First-principles data

According to AM05, Al3Mo2 (I4/mmm) (under biaxial strain of +1.2% in the (001) plane) has a density of states within about 0.2 eV of the Fermi level of 0.508 states/eV per atom.
According to mBEEF, Co2Cu3Mo (P-6m2) has an energy of formation of 0.23 eV per atom.
At the HSE06 hybrid DFT level, PbCo2La2 (R-3m) shows a computed band gap of 0.00 eV.
At the SCAN level, SnAuYS3 (Cmcm) shows a computed smallest direct gap of 1.109 eV.
According to optB88-vdW, Hf2WSSe5 (Cm) has a computed band gap of 0.00 eV.
At the rSCAN level, Fe6Si (R-3m) (ferromagnetic order) shows a computed band gap of 0.00 eV.
At the vdW-DF2 level, Ga4AlBAs6 (P3m1) (-2% biaxial strain in the (11-20) plane) shows an energy relative to the unstrained cell of 7.395 meV/atom and a mean in-plane stress, positive in tension of -2.548 GPa.
According to BEEF-vdW, Hf5As4 (I4/m) has a volume of 22.6 Å³ per atom.